Computed values

Task: estimate the HSE06 hybrid DFT result for interstitial fluorine in amorphous InGaZnO₄ quenched at 270 K/ps (Fermi energy at EC, chemical potential set by ½F₂) (remark: a learned potential made the glass; not checked against measurements).
Answer: standard deviation over sites of the formation energy (charge -1) 0.26 eV